crystal & space group & case & functional & Seebeck coefficient with 10¹⁹ holes per cm³ at 300 K from the bands alone [μV/K] & conductivity mass with 10¹⁹ holes per cm³ at 300 K [mₑ] & complexity factor with 10¹⁹ holes per cm³ at 300 K & peak power factor with holes at 300 K for 10 fs [μW/(cm K²)] & peak power factor with holes at 300 K for 10 fs along the best axis [μW/(cm K²)] & ratio of the best axis's peak power factor with holes at 300 K to the worst axis's at that doping \\
\hline
BaLi$_2$SiTe$_4$ & I$\bar{4}$2m, #121 & temperature: 300, bands: hse06, doping: 19 & Boltzmann transport at a constant relaxation time (r2SCAN's bands fitted to HSE06's, with spin-orbit coupling) & 223 & 0.56 & 0.9 & 3.0 & 3.5 & 1.8 \\
AgAlHg$_2$Te$_4$ & Pc, #7 & temperature: 300, bands: hse06, doping: 19 & Boltzmann transport at a constant relaxation time (r2SCAN's bands fitted to HSE06's, with spin-orbit coupling) & 210 & 0.50 & 1.0 & 4.0 & 5.0 & 1.4 \\
Ag$_3$As$_{12}$Ge$_3$KSi$_3$Sn$_4$ & R3, #146 & temperature: 300, bands: hse06, doping: 19 & Boltzmann transport at a constant relaxation time (r2SCAN's bands fitted to HSE06's, with spin-orbit coupling) & 374 & 0.70 & 4.2 & 12.7 & 24.5 & 3.6 \\